compound & space group & functional & result \\
\hline
Sr2Ni4GeP3 & P4mm & r2SCAN & main component V$_{zz}$ of the EFG tensor at Ge 10.2 ×10²¹ V/m²; EFG asymmetry (Ge) 0.00; absolute value of eQV_zz/h at the germanium nucleus 48.3 MHz; highest NQR transition frequency for Ge 8.05 MHz \\
Ni$_8$In$_2$P & #123 & r2SCAN & main component V$_{zz}$ of the EFG tensor at In -0.81 ×10²¹ V/m²; EFG asymmetry (In) 0.00; absolute value of eQV_zz/h at the indium nucleus 15.2 MHz; highest NQR transition frequency for In 2.53 MHz; main component V$_{zz}$ of the EFG tensor at P 1.48 ×10²¹ V/m²; EFG asymmetry (P) 0.00 \\
NaAgSbBr$_6$ & #149 & r2SCAN+rVV10 & main component V$_{zz}$ of the EFG tensor at Sb 0.38 ×10²¹ V/m²; EFG asymmetry (Sb) 0.00; absolute value of eQV_zz/h at the antimony nucleus 4.96 MHz; highest NQR transition frequency for Sb 1.49 MHz; main component V$_{zz}$ of the EFG tensor at Br 36.9 ×10²¹ V/m²; EFG asymmetry (Br) 0.47 \\
Rb2Cu2TiS4 & P42/mcm & r2SCAN & main component V$_{zz}$ of the EFG tensor at Rb -2.59 ×10²¹ V/m²; EFG asymmetry (Rb) 0.44; absolute value of eQV_zz/h at the rubidium nucleus 8.36 MHz; highest NQR transition frequency for Rb 4.31 MHz; main component V$_{zz}$ of the EFG tensor at Cu 1.80 ×10²¹ V/m²; EFG asymmetry (Cu) 0.38 \\
AgNiTc2O8 & C2/m & r2SCAN+U & main component V$_{zz}$ of the EFG tensor at Tc -5.17 ×10²¹ V/m²; EFG asymmetry (Tc) 0.73; absolute value of eQV_zz/h at the technetium nucleus 16.1 MHz; highest NQR transition frequency for Tc 2.57 MHz \\
Ca$_3$Ac$_2$Sb$_3$O$_{14}$ & #12 & r2SCAN & main component V$_{zz}$ of the EFG tensor at Ac 20.2 ×10²¹ V/m²; EFG asymmetry (Ac) 0.98 \\
Y2Mg3Cu4 & C2/m & r2SCAN & main component V$_{zz}$ of the EFG tensor at Y 2.53 ×10²¹ V/m²; EFG asymmetry (Y) 0.92 \\
BaCu2Sb2Se6 & P-1 & r2SCAN+rVV10 & main component V$_{zz}$ of the EFG tensor at Ba 10.4 ×10²¹ V/m²; EFG asymmetry (Ba) 0.87; absolute value of eQV_zz/h at the barium nucleus 59.6 MHz; highest NQR transition frequency for Ba 33.4 MHz; main component V$_{zz}$ of the EFG tensor at Cu 9.94 ×10²¹ V/m²; EFG asymmetry (Cu) 0.28 \\
Rb3K3PbBr8 & R-3m & r2SCAN+rVV10 & main component V$_{zz}$ of the EFG tensor at Rb -1.87 ×10²¹ V/m²; EFG asymmetry (Rb) 0.62; absolute value of eQV_zz/h at the rubidium nucleus 6.03 MHz; highest NQR transition frequency for Rb 3.20 MHz; main component V$_{zz}$ of the EFG tensor at K 0.59 ×10²¹ V/m²; EFG asymmetry (K) 0.47 \\
FePd2Pt & P4/mmm & r2SCAN & main component V$_{zz}$ of the EFG tensor at Fe 2.15 ×10²¹ V/m²; EFG asymmetry (Fe) 0.00; main component V$_{zz}$ of the EFG tensor at Pd 2.88 ×10²¹ V/m²; EFG asymmetry (Pd) 0.00; absolute value of eQV_zz/h at the palladium nucleus 46.0 MHz; highest NQR transition frequency for Pd 13.8 MHz \\
CdMn$_3$Br$_8$ & #166 & r2SCAN+U+rVV10 & main component V$_{zz}$ of the EFG tensor at Cd 0.97 ×10²¹ V/m²; EFG asymmetry (Cd) 0.00; main component V$_{zz}$ of the EFG tensor at Mn 0.39 ×10²¹ V/m²; EFG asymmetry (Mn) 0.87; absolute value of eQV_zz/h at the manganese nucleus 3.09 MHz; highest NQR transition frequency for Mn 0.834 MHz \\
SrPd2SnAs & P4/nmm & r2SCAN & main component V$_{zz}$ of the EFG tensor at As -11.8 ×10²¹ V/m²; EFG asymmetry (As) 0.00; absolute value of eQV_zz/h at the arsenic nucleus 88.9 MHz; highest NQR transition frequency for As 44.4 MHz \\